| Compound | Space group | Case | Functional | Remark | Result |
|---|---|---|---|---|---|
| diffusion of the interstitial C along the (011) twin boundary in MnP-type NiSi | - | - | RPBE | not checked against measurements | energy barrier to migration along [100] 1.21 eV; energy barrier to migration along [011̄] 1.36 eV; excess migration barrier over bulk for the easiest direction 0.31 eV; migration barrier in the easiest direction minus the bulk's, plus the segregation energy -0.28 eV |
| the gas-phase dissociative ionization e⁻ + CuCl(PMe3) → Cu(PMe3) + Cl⁺ + 2 e⁻ | - | - | CCSD(T)//ωB97X-D3(BJ) | not checked against measurements | thermodynamic threshold energy at 0 K 18.15 eV |
| *CH₃CH₂CH₂N(CH₃)CH₃ → *CH₃CHCH₂N(CH₃)CH₃ + *H on Ni₂Al₃(101̄1) (Al-terminated) | - | - | RPBE//rev-vdW-DF2 | not checked against measurements | reaction energy with each species adsorbed separately -0.43 eV |
| aqueous-phase Si–P bond scission in Si(OH)₃–PH₂ by H2O (phosphorus-doped silicon cluster model) | - | associative route in pure H₂O, 3 explicit waters in addition to the reactants | PBE0-D3(BJ)/SMD//B3LYP-D4 | this method missed its lab check | Gibbs free energy barrier at 25 °C (largest rise from the reactants or any preceding minimum) 83.0 kJ mol⁻¹; log10 of the Eyring rate constant per bond (s⁻¹) in pure water at 25 °C -1.7 |
| wurtzite GaN | P6₃mc, hexagonal | defect pair of gallium-site boron and gallium-site magnesium (BGa–MgGa), charge 0, spin 1/2, about C1 symmetry, nucleus: Ga with 4 N at 1.88 to 1.95 Å, 1.94 Å from the atom with the most spin | DD-PBE0 on HSE06 geometries | the isotropic part lacks core polarization | A_iso(⁶⁹Ga) -91.0 MHz; ⁶⁹Ga anisotropic hyperfine parameter b (A∥ = a + 2b) 1.06 MHz |
| (001)-oriented polar orthorhombic Hf₀.₅Zr₀.₅O₂ (space group Pca2_1) between short-circuited titanium-terminated TiN(111) electrodes | - | 8 cation planes thick, ordered alloy, rock-salt TiN strained to fit the film, abrupt single-domain model, polarization counted from cubic fluorite, polarized from bottom to top, with one added O atom between cation planes 2 and 3 from the bottom, one per 79 Å², neutral cell | PBEsol on r2SCAN+rVV10 geometries | not checked against measurements; the film became distorted at an interface | raw formation energy of an added O atom with respect to O₂ at 0 K -2.80 eV |
| fluorinated rutile SnO₂(110) surface with F coverage of 9.3 nm⁻² | - | reaction Sn(C2H5)2* + 2 F* → Sn vacancy + SnF2(C2H5)2(g) at a top Sn atom (originally bonded to 5 O and 1 F), cell area 1.29 nm² | ωB97M-V//r2SCAN+rVV10 | not checked against measurements; a state may be metastable; sensitive to the slab's thickness | energy required for desorption of the etch product 3.18 eV |
| In₂O₃ in the amorphous state | - | O atom (bonded to 3 In; 3.38 Å from the defect) at interstitial H (charge +1; as a hydroxyl; nearest metals In at 2.6 Å, In at 2.7 Å, In at 2.8 Å, In at 2.9 Å and In at 2.9 Å) | r2SCAN | not checked against measurements; a learned potential made the glass; without the cell's charged background, about 0.2 eV higher per unit of positive charge; with the core hole its sign may differ | initial-state O 1s core-level binding energy shift relative to the O average in the defect-free film -0.40 eV; O 1s binding energy shift in the initial-state approximation, relative to the same atom without the defect 0.13 eV |
| Si(100)-(2×1) passivated with one I per dimer atom (two per dimer) | - | etch step (*Si)2(*SiI)SiI + Br(g) → (*Si)2SiIBr + *SiI• (Br• breaking the Si-Si dimer bond), cell area 1.18 nm² | RPBE//r2SCAN+rVV10 | r2SCAN+rVV10 missed its lab check on barriers; includes the strain of a crowded layer; semilocal DFT tends to lower or remove radicals' barriers | activation energy Ea, referenced to the adsorbed state 1.55 eV; reverse barrier from an intermediate 0.21 eV; effective barrier, defined as the largest rise from any state to a later state 1.63 eV |
| hydroxylated α-cristobalite SiO₂(101) (single silanols, 4.9 OH/nm²) | - | band of the symmetric Si-C stretch of CH3 bonded to Si (mixed with the symmetric Si-O stretch of O bonded to two Si; one mode per cell) at the reacting site before the step O-SiMe3* + GaMe3 → O-GaMe2* + SiMe4 (earlier: SiMe3(NMe2) binds at O-H and loses NMe2 as HNMe2), simulation cell of 1.6 nm² | PBEsol | such values missed their lab check in r2SCAN+rVV10; less sure, as it couples to atoms that were held | harmonic frequency 586 cm^-1 |
| B4 ZnO with 2.08% S occupancy of the anion site | - | lowest unconstrained ferroelectric switching pathway identified for 48 f.u., Zn₄₈O₄₇S supercell, zero external stress | r2SCAN+rVV10 | - | volume per cation site at the transition state 24.19 Å3; axial ratio c/a at the transition state 1.614; theoretical Eg (at the transition state) 1.21 eV |
| SiFI₃* → SiFI₂* + I* on Si-terminated HfSi(210) (b < c < a) | - | - | r2SCAN+rVV10//rev-vdW-DF2 | not checked against measurements; an adsorbate has partly split | reaction energy with each species adsorbed separately -0.91 eV |
| monoclinic HfO₂ | P2₁/c, monoclinic | defect pair of oxygen-site nitrogen and hafnium-site yttrium (NO–YHf), charge +3, spin 1/2, on the O site with 3 Hf at a mean 2.08 Å, about C1 symmetry, nucleus: O with 4 Hf at 2.12 to 2.26 Å, 2.53 Å from the atom with the most spin | PBEsol on HSE06 geometries | - | isotropic hyperfine parameter a for ¹⁷O -9.14 MHz; anisotropic ¹⁷O hyperfine coupling constant b (A∥ = a + 2b) -3.65 MHz; oxygen-17 quadrupole coupling constant (QCC) -0.92 MHz; net spin within the atom's Voronoi cell 0.022 electrons |
| amorphous InGaZnO₄ with 6.9 OH/nm² | - | band of the symmetric Si-Cl stretch of Cl bonded to Si (mixed with the skeletal bend at Si bonded to two Cl, O and Si; Si-Si stretch of Si bonded to three Cl and Si; the 3rd highest in wavenumber of 3 such; one mode per cell) at the reacting site after the step O-H* + Si2Cl6 → O-Si(SiCl3)Cl2* + HCl (SiCl3 = trichlorosilyl), simulation cell of 1.2 nm² | rev-vdW-DF2 | such values missed their lab check in r2SCAN+rVV10; one small patch, and a learned potential made the glass; the product may have lower forms | harmonic frequency 353 cm^-1 |
| clean Ir(111) | - | ordered monolayer of the carboxylic acid C12H22O2 (R-COOH → RCOO* + ½ H2, R = undec-10-enyl), molecular coverage 5.24 nm⁻², 1 per periodic cell | optB88-vdW on rev-vdW-DF2 geometries | not checked against measurements; a thicker slab probably binds a little more strongly | energy change per molecule on reaction of the gas with the uncoated surface (negative if energy is released) -1.98 eV |
| gaseous SiEt(OMe)3 | - | name: ethyltrimethoxysilane | binary-encounter-Bethe (BEB) theory on G0W0 levels//ωB97X-D3(BJ) | not checked against measurements | σ_ion (total, electron impact, 12 eV) 0.381 Å²; σ_ion (total, electron impact, 15 eV) 2.26 Å²; σ_ion (total, electron impact, 20 eV) 7.12 Å²; σ_ion (total, electron impact, 30 eV) 14.7 Å²; σ_ion (total, electron impact, 50 eV) 21.3 Å²; σ_ion (total, electron impact, 70 eV) 23.0 Å² |
| gas-phase reaction VCl₄ + HI → VCl₃I + HCl | - | - | ωB97X-D3(BJ) | - | ΔS_rxn at 298 K and 1 bar 9.0 J/(mol K); ZPE contribution to the enthalpy of reaction 2.0 kJ mol⁻¹ |
| interstitial O near the interface of SiO2 on Si0.5Ge0.5(001) strained to Si | - | 1.0 Å into the Si0.5Ge0.5 from interface 2, bonded to 2 Si at charge 0 | r2SCAN | one site in one model; shallow levels aren't counted | defect charge q stable over the whole Si₀.₅Ge₀.₅ bandgap 0.00 e |
| a single Ga adatom on θ-TaN(0001), with a full layer of NH in the places of the next N | - | - | rev-vdW-DF2 | the same calculation in r2SCAN+rVV10 missed its lab check on barriers; an idealized termination | hopping diffusion barrier E_hop along the lowest-barrier direction 0.123 eV |
| the reaction SiH2Cl2* → SiHCl2* + H* on Si-terminated NbSi2(10-12) precovered with 13.7 Si per nm² | - | 1.53 nm² cell | harmonic transition-state theory on optB88-vdW//rev-vdW-DF2 | the same calculation in rev-vdW-DF2 missed its lab check on clean surfaces' barriers; the layer has a lower arrangement that the search missed; the surface itself rearranges | log10(k1/s⁻¹), forward step, T = 200 °C 5.4; log10(k1/s⁻¹), forward step, T = 300 °C 6.5; log10(k1/s⁻¹), forward step, T = 400 °C 7.3; log10 of the reaction probability per gas-surface collision at 300 °C -4.7 |
| bare GaAs(110) | - | band of the torsion of CH3 bonded to N (one mode per cell) at the reacting site after the step SiMe3(NMe2) → SiMe3* + NMe2*, 1.4 nm² cell | PBEsol | not checked against measurements; the product may have lower forms; rough, from few k-points | IR intensity per cell summed over both in-plane directions 12 km/mol |
| Ta2C | P-3m1 | Cl migration by the interstitial mechanism, at rest Cl takes a site of C and pushes that atom out, in the fastest direction, within the (001) plane, under 1 bar each of HCl and H2, as if the solution stayed dilute and no compound formed | PBEsol + harmonic transition-state theory on rescaled r2SCAN geometries and vibrations | not checked against measurements; the lowest interstitial has a host atom off its site, which may take a high barrier to reach; in the undisturbed crystal it would dissolve less, bind to vacancies more strongly and perhaps move faster; one saddle of the network is mostly a move of host atoms, with an assumed prefactor; one hop wasn't confirmed by a DFT saddle, so a barrier may be higher; reaching this path from the most stable site may cost more | log10 permeability in atoms/(m·s) at 100 °C -81.6; log10 permeability in atoms/(m·s) at 400 °C -37.8; log10 permeability in atoms/(m·s) at 800 °C -17.5 |
| substitutional In on the Si site near the a-SiO₂/a-InGaZnO₄ interface, model 2 | - | a-SiO₂ side, 3.0 Å from interface 1, site with 4 O nearest neighbors | HSE06 | one site in one model; this method missed its lab check | isotropic HFCC (17O) of the atom with the largest spin population, charge state 0 -85.1 MHz |
| N,N′-dimethylacetamidine adsorbed on Co/Si-terminated CoSi₂(110) | - | HMe-amd: N,N'-dimethylacetamidine | optB88-vdW//rev-vdW-DF2 | the same calculation in rev-vdW-DF2 missed its lab check on binding energies | adsorption free energy in the harmonic approximation at 200 °C and 10 Pa -0.45 eV; adsorption free energy in the harmonic approximation at 300 °C and 10 Pa -0.14 eV; adsorption free energy in the harmonic approximation at 400 °C and 10 Pa 0.17 eV |
| GaSb:Y (F-43m, N_Y = 5.5×10²⁰ cm⁻³, 3.12% of Ga sites) | - | q = 0 dopants in a periodic supercell, undoped-host r2SCAN+rVV10 lattice parameters, 3m site symmetry, scalar-relativistic | TASK on r2SCAN geometries | not checked against measurements | theoretical energy gap of the pure host crystal 0.891 eV |
| beta-Si₃N₄ | - | defect pair of silicon-site phosphorus and silicon-site titanium (PSi–TiSi), charge 0, spin 1/2, about C1 symmetry, nucleus: Si with 4 N at 1.67 to 1.74 Å, 2.98 Å from the atom with the most spin | r2SCAN on HSE06 geometries | the isotropic part lacks core polarization | ²⁹Si Fermi contact term -29.4 MHz; anisotropic HF interaction constant b for ²⁹Si (defined by A∥ = a + 2b) -1.74 MHz |
| amorphous In-Zn-O with In:Zn = 1:5 | - | O atom (neighbours Zn at 1.94 Å (which has 4 O), Zn at 1.95 Å (4 O), Zn at 2.09 Å (5 O), In at 2.15 Å (5 O)), quenched, defect-free, sample ID 4, 1 eV broadening applied, energy calibrant: measured ZnO peak | r2SCAN with half a core hole | such values missed their lab check; a learned potential made the glass | O K-edge onset energy (σ = 0.25 Mb) 531.49 eV; normalized first moment of the O K-edge XAS spectrum over 528–548 eV 538.84 eV; 1st peak energy in O K-XANES (of 3 peaks) 534.4 eV; hν at the 2nd of 3 O K-edge absorption maxima 538.5 eV; position of the 3rd of 3 oxygen K-edge X-ray absorption peaks 542.7 eV |
| cubic Dy₂O₃ | - | gold at an interstitial site (Auᵢ) | r2SCAN | - | shortest Au–O separation, defect charge -1 2.43 Å |
| amorphous Ga-Zn-O with Ga:Zn = 1:2 | - | Ga atom (neighbours O at 1.83, 1.83 and 1.84 Å; nearest metal Zn at 2.91 Å; 1.91 Å from the defect) at an O vacancy (charge +1; the missing O was bonded to 3 Ga and 1 Zn; nearest metals Ga at 1.7 Å, Ga at 1.9 Å, Ga at 2.3 Å, Zn at 2.4 Å and Ga at 3.1 Å) | LAK on r2SCAN geometries | a learned potential made the glass; this form is never the stable one in HSE06 | spin-up minus spin-down s-electron count in the atomic PAW sphere 0.021 electrons; atomic p spin population (PAW sphere) 0.050 electrons; net spin of d character in the atom's projector augmented-wave sphere 0.014 electrons |
| cleavage of MoO₂Br₂* into MoOBr₂* + O* on a Mo₃Si(110) slab terminated by Si and pre-covered by 7.4 CH₃ per nm² | - | A = 1.35 nm² | RPBE//rev-vdW-DF2 | the layer has a lower arrangement that the search missed; the layer rearranges into a higher form than its reference, and a lower one may exist | transition-state level on the energy profile, with the gas-phase reactant as zero 2.48 eV; transition-state energy relative to that on the clean surface, both referenced to the gas phase 3.10 eV |
| an extra Ni atom in amorphous La2Si2O7 | - | charge +1, mean over cells | r2SCAN | a learned potential made the glass | Bader charge of Ni at the start of migration 0.69 e; total magnetisation at the starting point of the migration path 1 Bohr magnetons; shortest interatomic distance to Ni in the initial state of migration 1.85 Å; glass strain energy at the initial minimum of the migration path 0.97 eV |
| zinc-blende Si₀.₅Ge₀.₅ | - | silicon-site rhenium (ReSi), an ordered alloy, charge 0, spin 1/2, about D2d symmetry, nucleus: Si with 4 Ge at 2.40 Å, 7.86 Å from the atom with the most spin, mean of 8 alike | r2SCAN on HSE06 geometries | - | net spin within the atom's Voronoi cell 0.002 electrons |